Calculated properties

crystal & space group & functional & ΔE$_{f}$ [eV per atom] \\
\hline
Zr2V3W4Mo & Cmm2 & rev-vdW-DF2 & 0.04 \\